transition-state theory on PBE0-D3(BJ) with Lindemann falloff gives the gas-phase reaction Al(CH3CH(CH2)CH3)2(N(CH3)2) → AlH(CH3CH(CH2)CH3)(N(CH3)2) + CH3C(CH2)CH3 (remark: the same calculation in ωB97M-V missed its lab check on main-group rates) a log10 k (s⁻¹) at 300 °C in 100 Pa N2 of 1.4.

optB88-vdW//rev-vdW-DF2 gives decomposition of adsorbed RhH(CO)4 to adsorbed RhH(CO)3 and adsorbed CO on the Rh(111) surface (remark: this method puts whole depositions too far uphill; a bond is so stretched that an adsorbate may be little more than its pieces) a ΔE of reaction with adsorbates at infinite separation of -1.06 eV.

r2SCAN + a Boltzmann size-effect model predicts that Mg2Rh (I4/mmm) ((110) top surface, current along [1-10], single crystal with fully diffuse surfaces) (remark: not checked against measurements; its bulk resistivity comes from a calculation that missed its lab check) has a resistivity at 295 K for a film thickness of 5 nm of 14.0 micro-ohm cm, a resistivity at 295 K for a film thickness of 10 nm of 10.8 micro-ohm cm and a resistivity at 295 K for a film thickness of 20 nm of 8.91 micro-ohm cm.

r2SCAN+rVV10//rev-vdW-DF2 predicts that the reaction Ni(iPr-amd)2* → Ni(CH3CH(CH3)NC(CH2)NCH(CH3)CH3)(iPr-amd)* + H* on Ni/Si-terminated NiSi(111) precovered with 2.6 H per nm² (1.54 nm² cell, iPr-amd: N,N'-diisopropylacetamidinate) (remark: the same calculation in rev-vdW-DF2 missed its lab check on clean surfaces' barriers; the layer rearranges into a higher form than its reference, and a lower one may exist) has a transition-state energy referenced to the vapour-phase reactant of -2.04 eV.

r2SCAN ΔSCF on r2SCAN+rVV10 geometries gives a C atom (in CH3O3S; bonded to 3 H and S) of reacted MeSO3H (split into CH3O3S (on Hf) and H (on O)) on amorphous HfO2 with 6.7 OH per nm² (coverage 0.84 per nm²) (remark: its lab check passed, but had no case like this; one small patch, and a learned potential made the glass; other products may be lower) a C 1s binding energy (referenced to the vacuum level of the adsorbate-free surface, calibrated to one measured line) of 290.39 eV.

r2SCAN+rVV10 predicts that the polar Pca2₁ phase of HfO2 with 6.25 cat.% Te (zero stress, single Hf30Te2O64 SQS, homogeneous polarization switching via Pbcm, O ions crossing the cation planes) (remark: this method missed its lab check; real films switch at far lower fields) has an Ec,int from the path's maximum slope, forward direction of 19.2 MV/cm and an Ec,int from the path's maximum slope, backward direction of 19.1 MV/cm.

r2SCAN meta-GGA gives an O vacancy (charge +1; the missing O was bonded to 3 Ga; nearest metals Ga at 1.7 Å, Ga at 2.1 Å, Ga at 2.4 Å, Ga at 2.6 Å and Ga at 3.3 Å) in Ga2O3 in the amorphous phase (remark: not checked against measurements; a learned potential made the glass; this form is never the stable one in HSE06) a standard deviation of the full EPR spectrum due to In, Ga and H hyperfine splittings of 115.9 mT, a residual In, Ga and H hyperfine-induced ESR width without the dominant nucleus (SD of the full spectrum about its centre) of 6.1 mT and a participation ratio (PR) of the spin density as a fraction of a roughly 180-atom cell of 0.026.

transition-state theory on rev-vdW-DF2//r2SCAN+rVV10 predicts that the reaction NH2* + OctSH → C8H17S* + NH3 (OctSH = 1-octanethiol) on a-Si3N4 with an areal density of 4.3 per nm² for NH2 and 4.3 per nm² for NH (at a gas pressure of 10 Pa, in a 2.33 nm² simulation cell) (remark: this method missed its lab check on sticking probabilities; its edge-sharing tetrahedra may be unusually reactive; one patch of a glass that a learned potential made; the slab has a lower form) has an Arrhenius Ea of the reaction from the adsorbed state at 250 °C of 1.09 eV, a log10 of the rate constant from the adsorbed state in s⁻¹ at 250 °C of 1.4, a log10 of the back-reaction rate constant in s⁻¹ at 250 °C of 1.4 and a log10 of the reaction probability at 250 °C of -9.6.